Calculated properties

low quartz (silicon(IV) oxide), O self-interstitial neighboring an O self-interstitial, charge 0, C1 symmetry, local vibrational mode: the only one, mainly a stretch of O-O
functional: PBEsol at r²SCAN's lattice
remark: its lab check passed, but had no case like this
mode frequency (harmonic): 1551 cm-1

H-passivated diamond(111) with a single H on each top-layer C, band of the torsion of CH3 bonded to Si (2 modes per cell) at the reacting site after the step C-H* + SiMe3(NMe2) → C-SiMe3* + HNMe2, 0.9 nm² cell
functional: GGA-PBEsol
remark: the product may have lower forms; less sure, as it couples to atoms that were held
intensity-weighted band center in the harmonic approximation: 319 cm-1

monoclinic hafnium(IV) oxide, Hf-site Al neighboring H at an interstitial site, charge -2, C1 symmetry, local vibrational mode: the 2nd highest of 3
functional: RPBE at r²SCAN's lattice
mode frequency (harmonic): 1302 cm-1

(3 NH₂ + NH₃)/GaN(0001) with one adsorbate atop every surface Ga, band of the rock of NH2 bonded to Ga (mixed with the wag of NH2 bonded to Ga; the 2nd highest in wavenumber of 3 such; 4 modes per cell), 1.0 nm² cell
functional: GGA-PBEsol
remark: the slab has an unscreened polarization field
intensity-weighted band center in the harmonic approximation: 820 cm-1